Calculated properties

| crystal | symmetry | case | lab value | theory | calculated band gap [eV] |
|---|---|---|---|---|---|
| NaTe | R3m | - | - | HSE06 | 0.9 |
| Au2Mn | C2/m, No. 12 | - | - | HSE06 | 0.0 |
| KGeP | P3m1, No. 156 | - | - | HSE06 | 1.4 |
| Al2NP | R3m, No. 160 | at 2.5 GPa | - | HSE06 | 0.3 |
| Pt3PdSi2 | Cm | - | - | HSE06 | 0.0 |
| rock salt BaTe | Fm-3m, No. 225 | (001)-plane biaxial strain: -0.75% | - | LDA | 1.7 |
| SrMg2TeO6 | R-3 | at 7.5 GPa | - | GW (G₀W₀@HSE06) | 6.8 |
| Fr2KIBr2 | C2/m | - | - | r2SCAN | 4.2 |
| MgWO4 | P21/c | - | MgWO4 (wolframite, P2/c): band gap 4.06 eV (direct, optical absorption) | HSE06 | 6.7 |
| Cs2AuCl | P4/mmm | - | - | r2SCAN | 2.6 |
| MgWS4 | P2/c, No. 13 | - | - | HSE06 | 0.4 |
| GeSi2 | I-4m2, No. 119 | -1.2% uniaxial strain parallel to [001] | - | GLLB-SC | 0.7 |